Simulation summary

At the r²SCAN level, polar orthorhombic (Pca21) Hf0.5Zr0.5O2 with Zn on 6.25% of the cation sites and W on 6.25% of the cation sites (stress-free, one quasi-random Hf14Zr14Zn2W2O64 cell, single domain, axis 1 the long one and 3 along the polarization as counted from fluorite) (remark: not checked against measurements) shows a piezoelectric constant e33 of -1.55 C/m², a piezoelectric constant e31 of -2.70 C/m², a piezoelectric constant e32 of -1.80 C/m², a piezoelectric constant e15 of -0.41 C/m² and a piezoelectric constant e24 of 0.65 C/m².
At the binary-encounter-Bethe (BEB) theory on G0W0 levels//ωB97X-D3(BJ) level, gaseous TiCl4(thf) (name: tetrachloro(tetrahydrofuran)titanium) (remark: not checked against measurements) shows a total electron-impact ionization cross section at 100 eV of 28.7 Å², a total electron-impact ionization cross section at 200 eV of 22.7 Å², a total electron-impact ionization cross section at 500 eV of 13.2 Å² and a total electron-impact ionization cross section at 1000 eV of 8.00 Å².
At the HSE06-D3(BJ)//r2SCAN+rVV10 level, the reaction Hf(CF3COO)3* + Cl* → Hf vacancy + HfCl(CF3COO)3(g) at a top Hf atom (originally bonded to 4 O and 3 Cl) on chlorinated (-111) facet of m-HfO2 carrying 9.2 Cl per square nanometre (1.31 nm^2 surface supercell) (remark: not checked against measurements; includes the strain of a crowded layer; may include a rearrangement of the surface) shows a desorption energy of the etch product of 3.21 eV.
At the HSE06 at r2SCAN's lattice level, the O vacancy paired with Al on the Sc site (V_O–Al_Sc) in cubic scandium(III) oxide (Ia-3) (charge +1, C1 symmetry, atom: the defect's Al, with 5 O as neighbours) shows a single-atom (Einstein) wavenumber (stiffest axis, with all other atoms held) of 428 cm-1.
At the HSE06 level, Au on the Al site (Au_Al) in B3 aluminum monophosphide (remark: spin-orbit coupling matters here, and is left out; less sure for a partly filled d or f shell) shows a transition level above valence band (+1/0) of 0.19 eV, a transition level below conduction band (+1/0) of 2.09 eV, a transition level above valence band (0/-1) of 0.99 eV, a transition level below conduction band (0/-1) of 1.29 eV, a transition level above valence band (-1/-2) of 1.60 eV and a transition level below conduction band (-1/-2) of 0.69 eV.
According to optB88-vdW//rev-vdW-DF2, the reaction Ru(C2H5)Cp(CO)2* → RuCp(CO)2* + C2H5* on Ru(10-15) precovered with 8.9 O per nm² (1.69 nm² cell) (remark: the same calculation in rev-vdW-DF2 missed its lab check on clean surfaces' barriers; the layer has a lower arrangement that the search missed; the program warned about an electronic state; the layer rearranges into a higher form than its reference, and a lower one may exist; the search may have missed a lower arrangement of the layer; it binds differently on the clean surface) has an energy of the transition state less that on the clean surface, both relative to the gas of 1.39 eV.
At the RPBE//rev-vdW-DF2 level, the loss of one O atom from adsorbed HCOOH to the Rh(211) surface, leaving CHOH* and O*, at a CH2CHCH2 precoverage of 2.8 per nm² (cell cross-section 1.07 nm^2) (remark: the layer rearranges into a higher form than its reference, and a lower one may exist; the barrier may be too high, as the path starts above the reactants' lowest state) shows a reverse activation barrier from the separately adsorbed products of 0.93 eV.
According to HSE06 on r2SCAN geometries, an O atom (neighbours Ga at 1.84 Å (which has 4 O), In at 2.13 Å (4 O), In at 2.19 Å (6 O); 3.82 Å from the defect) at an O vacancy holding one H (charge 0; as H on metal; the missing O was bonded to 2 In and 1 Zn; nearest metals Zn at 1.8 Å, In at 2.2 Å, In at 2.3 Å, Zn at 2.9 Å and Ga at 3.5 Å) in amorphous In-Ga-Zn oxide (In:Ga:Zn = 2:1:2) (remark: a learned potential made the glass; it may ionize in a larger cell; this form is never the stable one in HSE06) has a net s spin on the atom (in its PAW sphere) of 0.011 electrons and a net p spin on the atom (in its PAW sphere) of 0.057 electrons.
At the r2SCAN+rVV10 level, the band of the wag of NH2 bonded to Hf and Si (the lower in wavenumber of 2 such; one mode per cell) at the reacting site before the step N-HfCl2(NH2)* + NH3 → N-HfCl(NH2)2* + HCl (earlier: HfCl4 binds at N-H and loses Cl as HCl, then NH3 replaces the grafted group's Cl with NH2, releasing HCl) on (0001)-oriented β-Si3N4 with 6.0 NH2 and 6.0 NH surface species per nm² (supercell cross-section 1.5 nm²) (remark: not checked against measurements) shows an infrared intensity (per cell, field normal to the surface) of 82 km/mol.
At the PBEsol + non-self-consistent spin-orbit coupling on rescaled r2SCAN geometries level, an unsupported (100) film with a thickness of 1.12 nm, made of palladium monosilicide (Pnma) (16 atomic planes, Si termination top and bottom, bulk-truncated d12(Si–Pd) = 0.97 Å, 300 K, I ∥ [001]) (remark: not checked against measurements) shows a ballistic conductance per width of 4.98 G₀/nm, a ballistic conductance per cross-sectional area of 0.347 ×10¹⁵ S/m², a ratio to the bulk's ballistic conductance per area of 0.751 and a ratio to the bulk's conductivity (at the same constant relaxation time) of 0.380.
According to optB86b-vdW, an antiparallel CaI2 bilayer undergoing an interlayer translation from the AbC AcB to the AbC BaC registry (site letters run upward through the stack, cations lowercase and anions uppercase) (remark: the same calculation in r2SCAN+rVV10 missed its lab check; sensitive to the choice of valence shells) has a width of a shear domain wall (Frenkel-Kontorova model) of 2.86 nm.
At the rev-vdW-DF2 level, Al(CH3) on the mixed aluminum/ruthenium-terminated RuAl (110) surface shows a net Bader charge on the adsorbate of 1.04 e, a work function change on adsorption (one adsorbate per 1.01 nm²) of -0.19 eV and a highest harmonic wavenumber of the adsorbate of 3022 cm-1.
At the r2SCAN + one-dimensional multiphonon theory with HSE06 coupling level, Al on the C site (Al_C) in 4H-carborundum (at a hexagonal (h) C lattice site, total spin moment 1 μB in the 0 charge state and 0 μB in the -1 charge state, a metastable rather than ground state in the -1 charge state) (remark: the same atoms are lower as another defect; from an extrapolated curve; other routes probably dominate; such values missed their lab check badly, and real capture can be far faster) shows a direct multiphonon capture cross-section at 300 K (hole capture at charge -1) of 8.1e-20 cm².
According to optB88-vdW on rev-vdW-DF2 geometries, an ordered monolayer of the thiol C2H6S (R-SH → RS* + H*, R = ethyl, H* on a surface anion) on pristine GaN(10-10) (remark: not checked against measurements; a small difference, which magnifies errors) has a reaction energy per added molecule (on going from 2.43 to 3.04 per nm², negative if favourable) of -3.1 eV and a reaction energy per added molecule (on going from 3.04 to 4.06 per nm², negative if favourable) of -2.9 eV.
At the r²SCAN level, O interstitial in an amorphous Ga-Zn mixed oxide (Ga:Zn = 1:5 by moles of metal) (charge -1, with O bonded to Ga at 1.88 Å, Ga at 2.01 Å, Zn at 2.02 Å, Zn at 2.07 Å) (remark: a learned potential made the glass) shows a Bader charge of that O of -1.30 e.
At the r²SCAN level, the pair formed by an off-center O_Ni substitutional defect and an interstitial H atom in nickel monoaluminide (Pm-3m) (CsCl prototype, 108-site cell, d = 2.43 Å, non-overlapping host neighbour shells, H neighbours: 1 Ni, O neighbours: 4 Al + 1 Ni) shows a displacement of O off the lattice site of 1.16 Å.
At the HSE06 level, an O atom (bonded to 3 Al at 1.77 to 1.80 Å; 2.2 Å from the defect's centre; 2.7 Å into the amorphous Al2O3 from the interface) at an O vacancy (charge +2; 1.7 Å into the amorphous Al2O3 from the interface) in a stack of Al2O3 on cation-terminated In0.5Ga0.5As(001) (remark: one small model of the interface; the alloy is an ordered stand-in) shows an intrinsic-atomic-orbital (IAO) charge of O (ground state) of -0.90 e.
At the HISS level, Ga on Si's site near the interface of SiO2 on the polar faces of GaN (1.3 Å into the amorphous SiO2 from interface 2, the N face, (000-1), of GaN against SiO2, at a site bonded to 1 N + 3 O) (remark: one site in one model; a metastable level in HSE06; the same calculation in HSE06 missed its lab check) shows a transition level above valence band of GaN (0/-1) of 0.87 eV.
At the r2SCAN+rVV10 level, the removal of one surface atom as Au(g) on Au(111) slab, initially bare, with O surface coverage of 6.9 atoms per square nanometre (0.87 nm^2 surface supercell) (remark: not checked against measurements; a rebuilt layer, which a real surface needn't reach; an upper bound) shows a removal energy (at the easiest site found, with any ligands taken from the surface) of 4.38 eV.
According to r²SCAN, V_Si near the Si3N4/Si(001) interface (9.3 Å into Si from interface 1, 4-fold Si-coordinated site) (remark: one site in one model; shallow levels aren't counted; a nearby site is lower; a lower state of another sort isn't counted; the defect moves or rebonds away from this site) has a stable charge with the Fermi level at the VBM of Si of 1 e and a stable charge with the Fermi level at the CBM of Si of -1 e.
At the r²SCAN level, Ag on the In site (Ag_In) in bixbyite indium sesquioxide (Ia-3) (on In bonded to 6 O at 2.19 Å on average, magnetization 1 μB per cell at charge +1 and 0 μB per cell at charge 0, not the lowest-energy form at charge +1) (remark: such values missed their lab check) shows a relaxation energy (charge +1, from the geometry of charge 0) of 0.54 eV, a Huang Rhys factor (charge +1, from the geometry of charge 0) of 13, an effective phonon energy (charge +1, along the +1/0 configuration coordinate) of 31 meV, a relaxation energy (charge 0, from the geometry of charge +1) of 0.66 eV, a Huang Rhys factor (charge 0, from the geometry of charge +1) of 17 and an effective phonon energy (charge 0, along the +1/0 configuration coordinate) of 33 meV.
According to r2SCAN on r2SCAN+rVV10 geometries, a surface Al atom (bonded to 9 Al, and to Si of the adsorbate; 0.3 Å above the adsorbate-free surface's top heavy atom) beside intact adsorbed SiH2I2 on pristine Al(111) (θ = 0.91 nm⁻²) has a Bader charge of Al (ground state) of 0.58 e and a Bader charge of Al (with the core hole, counting its charge) of -0.95 e.
At the ωB97M-V//r2SCAN+rVV10 level, the ligand transfer F* + TiCl4 → Cl* + TiFCl3, which hands Cl to a top Ga atom (originally bonded to 3 F and 2 O) on fluorinated β-Ga2O3(010), θ(F) = 11.6 nm⁻² (1.37 nm^2 surface supercell) (remark: not checked against measurements; the surface is metastable, as it has a lower form) shows an energy of the most strongly bound state found (relative to the separated reactants) of -2.04 eV and a reaction energy (from the most strongly bound state found to the separated products) of 1.41 eV.
According to HISS + one-dimensional multiphonon theory with HSE06 coupling, Ni in an interstitial position paired with As on a lattice site (Ni_i–As_Si) in elemental silicon (net spin moment: 0 μB for charge +1, 1 μB for charge 0) (remark: the pair isn't bound at some charges; depends on the cell's size; from an extrapolated curve; such values missed their lab check badly, and real capture can be far faster) has a direct multiphonon capture cross-section at 300 K (electron capture at charge +1) of 6.6e-15 cm².
According to r²SCAN, titanium disilicide (011) (Cmcm) (C49 structure, axes a < c < b, 15.5 Å slab, relaxed in the 1×1 cell, a corrugated cut whose sides interlock by 0.40 Å, with Si outermost on both sides, for the outermost Si atom) has an outward displacement from the bulk site of 0.00 Å, a lateral displacement from the bulk site of 0.27 Å, a Bader charge of -0.65 e and a shortest Si-Si distance of 2.319 Å.
At the r²SCAN level, tungsten monocarbide (P-6m2) (WC-type, [2-1-10] tension under a constant hydrostatic pressure of 8 GPa, other stress components relaxed, stress and strain relative to the hydrostatic state) shows a true tensile stress (at 1% tensile strain) of 6.47 GPa, a true tensile stress (at 2.5% tensile strain) of 15.5 GPa, a true tensile stress (at 5% tensile strain) of 28.6 GPa, a true tensile stress (at 7.5% tensile strain) of 40.1 GPa, a true tensile stress (at 10% tensile strain) of 49.7 GPa and a true tensile stress (at 12.5% tensile strain) of 57.0 GPa.
At the PBEsol level, the band of the antisymmetric deformation of CH3 bonded to N (mixed with the umbrella of CH3 bonded to N; the lower in wavenumber of 2 such; one mode per cell) at the reacting site after the step Ti(NMe2)4 → Ti(NMe2)3* + NMe2* on bare Ir(111) (1.0 nm² cell) (remark: not checked against measurements; the product may have lower forms) shows an infrared intensity (per cell, field normal to the surface) of 0.0 km/mol.
According to r2SCAN+rVV10, a T-phase (P4mm) PbTiO3 (001) layer between two grounded Cr (001) contacts (16 cation planes thick, ending in TiO2 below and PbO above, bcc Cr strained to fit the film, abrupt single-domain model, polarized away from the top interface, at the interface that the polarization points toward) (remark: not checked against measurements) has a distance from the film's outermost cations to the electrode's first plane of 1.77 Å, a buckling of the electrode's first plane of 0.00 Å, a Bader charge of the nearer half of the electrode of 2.21 e/nm², a mean Bader charge of the film's outermost O of -1.27 e and a greatest height of the film's O beyond its outermost cations of -0.18 Å.
According to r2SCAN molecular dynamics, the recoil ejection of SiCl from the surface of 2×1 reconstructed Si0.5Ge0.5(100) surface, each dimer atom bearing one H, with Cl substituted for H at a density of 3.3 per square nanometre (9.558 eV recoil along the outward surface normal applied to SiCl as a unit, 2 Si-Si and 1 Si-Ge surface bonds, Si 2.00 Å beneath the topmost atom, 1.22 nm² supercell, T = 0 K, single MD trajectory) has a greatest force pulling the SiCl back of 4.48 eV/Å, a rise of the SiCl at the greatest force of 1.09 Å, an angle of its flight from the normal (as the SiCl comes clear) of 26 degrees, a kinetic energy of its lateral motion (as the SiCl comes clear) of 0.24 eV, a kinetic energy of its rotation and vibration (as the SiCl comes clear) of 0.33 eV and a kinetic energy of the slab (as the SiCl comes clear) of 0.80 eV.
At the transition-state theory on r2SCAN+rVV10 level, the reaction Al-O-H* + GaMe3 → Al-O-GaMe2* + CH4 (next cycle's ligand exchange; following O-H* + AlMe3 → O-AlMe2* + CH4 and then O-AlMe2* + H2O → O-AlMe(OH)* + CH4 and then O-AlMe(OH)* + H2O → O-Al(OH)2* + CH4; the grafted Al is bonded to one O and one OH of the surface) on α-cristobalite SiO2(101) slab with 4.9 single Si–OH groups per square nanometer of surface (slab area 1.63 nm² per cell) (remark: this method missed its lab check on barriers; the reference surface relaxed to a lower form; the starting fragment isn't quite the equation's) shows a log10 of the rate constant of crossing the barrier in s⁻¹ (from the adsorbed state, 100 °C) of 8.2, a log10 of the rate constant of crossing the barrier in s⁻¹ (from the adsorbed state, 200 °C) of 9.4, a log10 of the rate constant of crossing the barrier in s⁻¹ (from the adsorbed state, 300 °C) of 10.1 and a log10 of the rate constant of crossing the barrier in s⁻¹ (from the adsorbed state, 400 °C) of 10.7.
At the r²SCAN level, an In atom (bonded to 5 O; to 6 O without the defect; 2.43 Å from the defect) at interstitial H (charge -1; as a hydroxyl; nearest metals Ga at 2.3 Å, In at 2.4 Å, Ga at 2.6 Å, In at 2.6 Å and In at 3.4 Å) in amorphous ternary oxide containing indium and gallium in a mole ratio of 3 to 1 (remark: such values missed their lab check, which had only other elements; a learned potential made the glass; it may ionize in a larger cell; metals trap two of the electrons, and in HSE06 such forms are almost never as stable as charge +1) shows a quadrupole coupling C_Q of ¹¹⁵In of 313 MHz and a field-gradient asymmetry η of 0.13.
At the HSE06 on r2SCAN geometries level, a Zn atom (bonded to 4 O; 3.34 Å from the defect) at an O vacancy holding one H (charge -1; as H on metal; the missing O was bonded to 1 Ga and 2 Zn; nearest metals Zn at 1.2 Å, Zn at 1.8 Å, Ga at 1.9 Å, Zn at 3.3 Å and Ga at 3.8 Å) in low-density non-crystalline InGaZnO4 (mass density 5.53 g/cm³) (remark: such values missed their lab check; a learned potential made the glass; it may ionize in a larger cell; metals trap two of the electrons, and in HSE06 such forms are almost never as stable as charge +1) shows a quadrupole coupling C_Q of ⁶⁷Zn of -29.4 MHz.